{"formula": "polar orthorhombic (Pca21) HfO2 with Al on 6.25% of the cation sites, compensating vacancies on 1.56% of the O sites and uncompensated vacancies on 1.56% of the O sites", "case": "stress-free, one quasi-random Hf30Al2O62 cell, uniform polarization reversal with oxygen crossing the cation planes, through Pbcm", "xc": "r²SCAN+rVV10", "mean anion travel with respect to the cation sublattice [Å]": 0.735, "effective charge per anion over the polarization reversal path [e]": -2.04}
{"formula": "α-cristobalite SiO₂(101) surface with 4.9 single silanol groups per nm²", "case": "Cl atom (in Cl2Hf; bonded to Hf; one of 2 alike) of the adsorbed product of the step O-H* + O-HfCl3* → (O)2HfCl2* + HCl (earlier: HfCl4 binds at O-H and loses Cl as HCl), coverage 0.61 per nm²", "xc": "PBEsol ΔSCF on r²SCAN+rVV10 geometries", "remark": "not checked against measurements; the product may have lower forms", "E_B(Cl 2p3/2) − E_B(Cl 2p3/2, Cl bonded to Hf in HfCl₄ gas) [eV]": -0.99}
{"formula": "amorphous phase of In-Ga-Zn-O with 1:4:1 cation stoichiometry", "case": "O atom (bonded to 1 In and 2 Ga at 1.81 to 2.10 Å), defect-free, quenched sample 1", "xc": "DFT (r2SCAN)", "remark": "such values missed their lab check; a learned potential made the glass", "¹⁷O NMR quadrupolar coupling parameter C_Q [MHz]": 5.64, "EFG tensor asymmetry": 0.61}
{"formula": "H transfer from adsorbed cyclo[CH(SiH)CHCHCHCH] to the Si-terminated PtSi(011) surface (indexed with b < a < c) to form adsorbed cyclo[CH(Si)CHCHCHCH]", "xc": "harmonic transition-state theory on optB88-vdW//rev-vdW-DF2", "remark": "the same calculation in rev-vdW-DF2 missed its lab check on barriers", "decadic logarithm of the forward rate coefficient in s⁻¹ at 200 °C": 7.3, "decadic logarithm of the forward rate coefficient in s⁻¹ at 300 °C": 8.4, "decadic logarithm of the forward rate coefficient in s⁻¹ at 400 °C": 9.1, "log₁₀(k_−1/s⁻¹), reverse step, per site with θ = 1 for each reacting adsorbate, T = 300 °C": 6.9}